DFT results

[DFT (r2SCAN)] InP [F-43m], Be interstitial at the P-core 30° Shockley partial dislocation, Burgers vector 1/6⟨112⟩, line along ⟨110⟩, glide plane (111), core structure: glide set, with its core atoms paired along the line, one defect per 16.7 Å of line: distance from Be to its nearest atom (at the core, charge 0) = 2.00 Å, Löwdin charge of Be (at the core, charge 0) = 1.36 e, distance of its best site from the core's centre (charge 0) = 0.6 Å, excess Voronoi volume of its best site in the clean core (charge 0) = -0.6 %